Calculated properties

We ran HSE06 (relaxed in HSE06) on interstitial Cl in amorphous In-Zn oxide (In:Zn = 1:5) (Fermi level at the conduction band minimum, against ½Cl2) (remark: a learned potential made the glass; not checked against measurements) and found that its SD of E<sub>form</sub> over sites (charge state -1) is 0.38 eV.